Calculated properties

DFT-r2SCAN predicts that Pd solute atom at a CSL interface of Mo(110) and Ru(0001) (most stable site, one solute atom per 1.05 nm², matched at 15:16 surface cells, rotated by 24.7°, Ru strained by 3% and 0.9%) (remark: an idealized interface, with no sites tried inside the Ru) has a d_min(Pd-Ru) at the Pd solute of 2.58 Å, a d_min(Pd-Mo) at the Pd solute of 2.63 Å, a net Bader charge of the Pd solute of -0.77 e and a palladium solute atomic volume from Voronoi analysis of 16.2 Å³.